{"formula": "β-Si3N4(0001) with 6.0 NH2 and 6.0 NH per nm²", "case": "N atom (in a molecule with no bond to the surface; bonded to 2 C and Zr; accepting an H bond from N; one of 4 alike) of intact adsorbed Zr(NMe2)4, coverage 0.67 per nm²", "xc": "r2SCAN ΔSCF on r2SCAN+rVV10 geometries", "remark": "its lab check passed, but had no case like this", "core-level N 1s binding energy (from the vacuum level of the adsorbate-free surface, calibrated to one measured line) [eV]": 402.15, "core-level N 1s binding-energy shift (relative to the substrate's own line) [eV]": 1.73, "initial-state part of the N 1s shift (relative to the substrate's own line) [eV]": 1.47, "final-state (screening) part of the N 1s shift (relative to the substrate's own line) [eV]": 0.26}
{"formula": "monoclinic gallium oxide", "case": "Zn substituting for Ga paired with Al substituting for Ga, charge 0, spin 1/2, on the Ga site with 4 O at a mean 1.84 Å and the Ga site with 6 O at a mean 2.00 Å, about C1 symmetry, nucleus: Al with 6 O at 1.87 to 1.99 Å, part of the defect, 1.96 Å from the atom with the most spin", "xc": "DD-PBE0 on HSE06 geometries", "quadrupole coupling eQVzz/h of ²⁷Al [MHz]": 2.76, "net spin on the atom (in its Voronoi cell) [electrons]": -0.006}
{"formula": "fluorinated α-Al2O3(0001) with 10.2 F/nm²", "case": "ligand transfer F* + GaCl3 → Cl* + GaFCl2, which hands Cl to a top Al atom (originally bonded to 2 O and 2 F), 1.37 nm² cell", "xc": "transition-state theory on rev-vdW-DF2//r2SCAN+rVV10", "remark": "r2SCAN+rVV10 missed its lab check on barriers; a higher saddle may lie on the way; the products lie above the transition state; the starting site has a lower form", "log10 of the rate of crossing the barrier in s⁻¹ (from the gas at 1 Torr, per free site, 150 °C)": 4.4, "log10 of the rate of crossing the barrier in s⁻¹ (from the gas at 1 Torr, per free site, 250 °C)": 3.6, "log10 of the rate of crossing the barrier in s⁻¹ (from the gas at 1 Torr, per free site, 350 °C)": 3.2, "log10 of the rate constant of crossing the barrier in s⁻¹ (from the adsorbed state, 150 °C)": 6.5, "log10 of the rate constant of crossing the barrier in s⁻¹ (from the adsorbed state, 250 °C)": 7.6, "log10 of the rate constant of crossing the barrier in s⁻¹ (from the adsorbed state, 350 °C)": 8.3}
{"formula": "amorphous Si2N2O with 1.7 NH2, 3.4 OH and 3.4 NH per nm²", "case": "surface Si atom (bonded to 3 O, and to O of the adsorbate; 1.9 Å below the adsorbate-free surface's top heavy atom) beside reacted CF3COOH (inserted into a surface Si-N bond), coverage 0.85 per nm²", "xc": "HSE06 ΔSCF on r2SCAN+rVV10 geometries", "remark": "its lab check passed, but had no case like this; one small patch, and a learned potential made the glass; the surface is metastable, as it has a lower form; other products may be lower", "core-level Si 2p3/2 binding energy (from the vacuum level of the adsorbate-free surface, calibrated to one measured line) [eV]": 107.56, "core-level Si 2p3/2 binding-energy shift (relative to the substrate's own line) [eV]": 0.86}
{"formula": "aluminum nitride (AlN)", "sg": "P6_3mc", "case": "substitutional Y on the Al site at a pure-edge threading dislocation (b = a), Burgers vector 1/3⟨11-20⟩, line along [0001], glide plane (1-100), core structure: 4 ring, one defect per 10.0 Å of line", "xc": "DFT (r2SCAN)", "distance from Y to its nearest atom (at the core, charge 0) [Å]": 2.32, "Löwdin charge of Y (at the core, charge 0) [e]": 1.16, "distance of its best site from the core's centre (charge 0) [Å]": 0.4, "excess Voronoi volume of its best site in the clean core (charge 0) [%]": 8.5}
{"formula": "Al8SbAs7", "sg": "F-43m", "case": "Ta substituting for Al, an ordered alloy, on the 16e site with 4 As neighbours at a mean 2.48 Å", "xc": "hybrid DFT (HSE06)", "remark": "spin-orbit coupling matters here, and is left out; less sure for a partly filled d or f shell; a charge may not be stable", "transition level above valence band (+2/+1) [eV]": 0.16, "transition level below conduction band (+2/+1) [eV]": 1.51}
{"formula": "WCl5–Cl bond-breaking step WCl6* → WCl5* + Cl* on Si-terminated t-WSi2(112) with 4.8 CH3 nm⁻² preadsorbed", "case": "1.24 nm² cell", "xc": "harmonic transition-state theory on r2SCAN+rVV10//rev-vdW-DF2", "remark": "the same calculation in rev-vdW-DF2 missed its lab check on clean surfaces' barriers; an adsorbed state may be short-lived; the barrier may be too high, as the path starts above the reactants' lowest state; the layer rearranges into a higher form than its reference, and a lower one may exist", "log10 of the backward rate constant in s⁻¹ (300 °C, per site at unit coverages)": 8.2}
{"formula": "near-interface Ge dangling bond with three Ge back-bonds at GeO2/Ge(111)", "case": "1.0 Å into the Ge from interface 1, total charge 0, reaction: Ge• + H2 → Ge-H + H", "xc": "DFT (r2SCAN)", "remark": "one path at one site in one model; the released atom ends up bonded, not free; may include a change elsewhere in the stack; not checked against measurements", "reverse barrier [eV]": 0.87}